Calculated properties

At the r2SCAN+rVV10 level, MoO2Cl2 adsorbed on a full inhibitor layer of aniline (bound by aniline → aniline*; 1.3 per nm²), less one molecule per cell, on clean (111) facet of Ir (in-plane cell area 1.59 nm²) (remark: a better pose may have been missed) shows a shortest O–Ir distance between the molecule and the surface (O in the molecule, Ir in the surface) of 2.06 Å, a shortest Cl–Ir distance between the molecule and the surface (Cl in the molecule, Ir in the surface) of 2.40 Å, a shortest Mo–Ir distance between the molecule and the surface (Mo in the molecule, Ir in the surface) of 2.45 Å, an elevation of the precursor's Mo above the highest non-hydrogen atom of the undisturbed layer of 0.1 Å and a sum of the Bader net atomic charges over the adsorbed molecule of -0.62 e.